Computed values

## Si2N2O in the amorphous state, reaction Si-O + H2 → Si-H + H-O of one molecule with one Si-O bond, site selected as typical, Si–O distance 1.6 Å, first shell of 3 O and 1 N for the attacked Si and 2 Si for the leaving O, Si–O–Si = 145°
r²SCAN on r²SCAN+rVV10 geometries results
remark: not checked against measurements; a learned potential made the glass
energy of the pre-reaction complex relative to the gas-phase molecule and the bare glass: 0.05 eV

## GaAs (space group F-43m), Zr on Ga's site at the extrinsic stacking fault on (111), charge +1, relative to its site in the bulk on the polar fault's lower-energy side
PBEsol on rescaled r²SCAN geometries (VASP) results
remark: not checked against measurements; uncertain by about 0.005 eV from the potential step across the fault
E_site (cubic stacking, 1.2 Å from the fault midplane toward the anion face): -0.104 eV
relative energy of the site with local hexagonal stacking 2.0 Å from the fault midplane on the cation-face side: -0.096 eV

## the aqueous reaction HF + [SiH(OH)(BH3)(SiH3)]⁻ → [SiF(OH)(BH3)(SiH3)]⁻ + H2, undissociated molecules at 1 mol/L in pure water, no explicit solvent
DLPNO-CCSD(T)/CBS//B3LYP-D4 plus ωB97M-V/SMD solvation results
remark: ωB97M-V favors borates' fluorination far too much, to judge by measurements; the continuum hydrates HF too weakly; continuum solvation is poor at so high a charge
reaction free energy at 25 °C: -117.8 kJ mol⁻¹

## product complex for the gas-phase ligand-exchange reaction MoO2Cl2 + Al(CH3)3 → MoO2(CH3)Cl + Al(CH3)2Cl, multiplicity = 1
PW6B95-D3(BJ)//ωB97X-D3(BJ) results
remark: not checked against measurements
enthalpy at 298 K with respect to the infinitely separated reactants: -150.4 kJ mol⁻¹

## gas-phase dissociation Ga(OiPr) → Ga + OiPr
B2GP-PLYP-D3(BJ)//ωB97X-D3(BJ) results
remark: not checked against measurements
bond dissociation energy D_0: 4.25 eV

## an O vacancy in amorphous In-Ga-Zn oxide (In:Ga:Zn = 10:1:1), mean over samples
r²SCAN results
remark: a learned potential made the glass; not checked against measurements; the RPA puts such levels lower in energy; some of its traps are shallow in r2SCAN, and may ionise in a larger cell
depth of the thermodynamic transition level ε(+2/0) below the CBM, using the most stable site for each charge: -0.72 eV

## Ta2N (space group P-31m, #162), Mn_N, lowest of the nonequivalent sites, elemental-reference or zero-vacancy-energy bounds for the rich limits, equilibrium with other compounds disregarded
optB86b-vdW on r²SCAN geometries results
remark: not checked against measurements
E_sol(Mn), Ta-rich, μ_Mn = E_bulk(Mn): 3.61 eV
E_sol(Mn), N-rich, μ_Mn = E_bulk(Mn): 6.71 eV

## InGaZnO4 in the amorphous state, In atom (neighbours O at 2.15, 2.16, 2.20, 2.21, 2.26 and 2.35 Å; nearest metal Zn at 3.16 Å; 5.27 Å from the defect) at an O vacancy (charge +1; the missing O was bonded to 2 In and 2 Zn; nearest metals Zn at 1.9 Å, In at 2.1 Å, In at 2.4 Å, Ga at 3.0 Å and Zn at 3.4 Å)
LAK on r²SCAN geometries results
remark: not checked against measurements; a learned potential made the glass; it may ionize in a larger cell; the isotropic part lacks core polarization; this form is never the stable one in HSE06
¹¹⁵In isotropic hyperfine coupling constant: 68.7 MHz
¹¹⁵In HFCC (smallest-magnitude principal component): 67.9 MHz
¹¹⁵In hyperfine interaction along the principal axis of second-strongest coupling: 68.1 MHz
¹¹⁵In hyperfine coupling tensor principal component (largest in magnitude): 70.1 MHz

## a-HfO2 (6.7 OH/nm²), reaction WF6 → WF5* + F*, slab cell with a surface area of 1.19 nm²
r²SCAN+rVV10 results
remark: this method missed its lab check on barriers; a higher saddle may lie on the way; includes a rearrangement of the surface; one patch of a glass that a learned potential made; other bonds change too
activation energy E_a referenced to the adsorbed state: 0.78 eV

## the aqueous conversion of [Co(HPO4)(H2O)5]⁺ (octahedral, singlet, ligand bound by 1 phosphoryl O, protonated at phosphoryl O) to [Co(H2PO4)(OH)(H2O)4]⁺ (octahedral, quintet, ligand bound by 1 phosphoryl O, protonated at phosphoryl O ×2), balanced by liquid water; ligand, in any protonation state: phosphate
r²SCAN-D4/SMD//B3LYP-D4 with no outer waters results
remark: not checked against measurements
ΔG⦵ at 25 °C: 7.5 kJ mol⁻¹

## dissociation of InCl2(NiPr2)⁻ into InCl(NiPr2)⁻ and Cl in the gas phase
ωB97M-V//ωB97X-D3(BJ) results
remark: not checked against measurements
E_diss at 0 K: 3.05 eV

## surface step N(CH3)2* + NH3* → HN(CH3)2* + NH2* on the N/Ti-terminated (100) face of TiN
RPBE//rev-vdW-DF2 results
remark: a lower minimum lies just before the saddle; the top lies below the separated reactants or products
energy barrier measured from the isolated adsorbed reactants: 0.04 eV